Compound	Symmetry	System	Functional	Remark	Result
Sn2TaNbO7	Cm	-	SevenNet-l3i5 (machine-learned potential)	-	volume 14 Å³/atom
CuNi4AlP	P4/mmm	lattice parameters set to PdNi4AlP values	DFT-r2SCAN	-	resistivity from phonons at 300 K (in the basal plane) 11.78 μΩ cm; resistivity from phonons at 300 K (along c) 6.641 μΩ cm; electron-phonon coupling constant λ 0.198; electrons' mean free path at 300 K 13.96 nm
Ga8P4As3Sb	P3m1	-	DFT-PBEsol	-	shear modulus (Hill average) 43.04 GPa; Young's modulus (Hill average) 107.6 GPa; elastic constant C11 136.5 GPa; elastic constant C12 46.69 GPa; elastic constant C13 31.34 GPa; elastic constant C33 154.7 GPa
Sc3AuZn3Si2	P-62m	-	PET-MAD-S 1.6 (machine-learned potential)	without LO-TO splitting	highest zone-center phonon frequency 313 cm-1
SeAsPO6F2	P3	-	BEEF-vdW	-	volume 14 Å³/atom
Zr2GaN	R-3m	-	DFT-HSE06	-	density of states within about 0.2 eV of the Fermi level 0.304 states/eV per atom; mean Fermi velocity 5.250 10⁵ m/s; shear modulus (Hill average) 89.67 GPa; Young's modulus (Hill average) 225.1 GPa; elastic constant C11 292.8 GPa; elastic constant C12 74.90 GPa
Cs2La2ZnCdTe6	Amm2	-	DFT-PBEsol	-	volume 38 Å³/atom
YHBrI	P63mc	at 3 GPa	HSE06+D3	-	change in volume -10.37 %
Pb2FeWO6	Fm-3m	lattice parameters set to Ba2FeWO6 values	DFT-PBEsol	-	lowest optical phonon at the zone centre (negative if imaginary) -121.3 cm⁻¹
BaMn2SbAs	I4mm	-	M06-SX	not the ground state	largest spin moment on one atom 4.200 μB
Ba3SrTa2O9	P-3m1	-	SevenNet-0 (machine-learned potential)	-	formation energy -3.0 eV/atom
SrCuSb	P-6m2	-	DFT-PBEsol	-	phonon-limited resistivity at 300 K 48 μΩ cm
RbCa2TaO5	Immm	-	DFT-HSE06	-	theoretical band gap 4.7 eV
CsCl-type PdLi	Pm-3m	-	r2SCAN+rVV10	-	density of states within about 0.2 eV of the Fermi level 0.309 states/eV per atom; mean Fermi velocity 8.139 10⁵ m/s; Drude plasma energy (mean over directions) 7.246 eV; resistivity times mean free path, ρλ (mean over directions) 9.995 10⁻¹⁶ Ω m²
BiS2	P-1	-	AFQMC	-	cohesive energy 3.174 eV/atom
Rh2AlSi2	C2/m	-	r2SCAN+rVV10	-	density of states within about 0.4 eV of the Fermi level 0.230 states/eV per atom
La2Rh4NiPtB2	I4/mmm	-	rev-vdW-DF2	-	density of states within about 0.2 eV of the Fermi level 0.149 states/eV per atom
In6PAs4Sb	Pmm2	-	DFT-r2SCAN	-	shear modulus (Hill average) 27.73 GPa; Young's modulus (Hill average) 71.38 GPa; Poisson's ratio (Hill average) 0.287; Vickers hardness (empirical estimate) 4.187 GPa; longitudinal speed of sound in a polycrystal 4.135 km/s; transverse speed of sound in a polycrystal 2.259 km/s
ordered Ba0.25Sr0.75S0.25Se0.75	Pmmm	-	DFT-r2SCAN	-	mean electronic relative permittivity 4.622; long-wavelength refractive index (mean over directions) 2.150
ordered W0.8Mo0.2	Fmmm	ε_[010] = +0.8%, uniaxial	DFT-r2SCAN	-	volume 16 Å³/atom
InSc2Hf	P4/mmm	-	PET-MAD-S 1.6 (machine-learned potential)	doubtful: it relaxed to a cell whose proportions differ from the given one's by over 8%; without LO-TO splitting	highest zone-center phonon frequency 189 cm-1
Hf2TiCN2	I4/mmm	lattice parameters set to Hf2ZrCN2 values	PBEsol+DMFT	-	largest lasting moment of a d shell in the paramagnet 0.114 μB; largest instantaneous moment of a d shell 1.472 μB; mass enhancement of the quasiparticles 1.085
Pt5AlSn	P4/mmm	-	DFT-PBEsol	-	volume 17 Å³/atom
ZrNb2C2	Immm	-	DFT-PBEsol	-	bulk modulus 209 GPa